At the r²SCAN level, half-Heusler ZrIrAs shows a density of 10.37 g/cm³, an energy above competing phases of -44 meV/atom and a cohesive energy of 6.29 eV/atom.
At the r²SCAN+U level, MgMoO3 (space group P-1, no. 2) (remark: the magnetic order is undecided) shows a net moment of 0.00 μB/atom.
According to HSE06+D3, Hg2SO3F4 (space group P21/c) has a volume of 14.6 Å³/atom.
According to r²SCAN+rVV10, Ti3Ag2ZnGa6 (space group P4/mmm, no. 123) has a volume of 15.4 Å³/atom.
At the a fit to the RPA's screening (on r²SCAN's bands) level, Sr2Nb2SiO7 (space group Pmc2_1, no. 26) shows an inverse range of the screening of 1.35 Å⁻¹.
At the r²SCAN level, the point defect He(i) in Zr9Ga2C6 (space group P2/m, no. 10) shows a binding energy of one added He atom of -1.99 eV, a volume that one added He atom takes up of 4.2 Å³ and a change of the cell's net moment with one He atom added of 0.00 μB.
At the r²SCAN level, Lu8Al4C9 (space group P2/m) shows a density of 8.81 g/cm³, an energy above competing phases of 43 meV/atom, a cohesive energy of 6.08 eV/atom and a states at Fermi level of 0.31 per eV per atom.
According to the study of doping limits (r²SCAN, against HSE06's band edges), ScInS2 (space group R-3m, no. 166) has a p-type doping limit above the valence-band top of -0.25 eV and a n-type doping limit below the conduction-band bottom of 0.71 eV.
According to r²SCAN+rVV10, Ba3Pt2 (space group R-3, no. 148) has a volume of 33.0 Å³/atom.
According to r²SCAN, CsCl-type CaPd has an energy of formation of -0.66 eV/atom.
According to r²SCAN, the (100) face of HfW2N4 (space group Pnnm, no. 58) has an ionization energy of 2.70 eV.
According to HSEsol, InGaTeO6 (space group P-31c, no. 163) has a calculated band gap of 3.64 eV.
At the r²SCAN+U level, the (001) face of Al3VO6 (space group P-1, no. 2) shows a surface energy of 1.69 J/m2.
According to r²SCAN, Cs8Co3FeW3ReN14 (space group P1, no. 1) has a largest atomic moment of 2.81 μB and a lead of parallel spins over the best other order of -118.1 meV per magnetic atom.
At the HSE level, CeSc2In9(BO3)12 (space group P-3) shows a calculated band gap with spin-orbit coupling of 2.77 eV.
According to HSE, LaSb3O9 (space group P21/m) has a calculated band gap of 3.31 eV.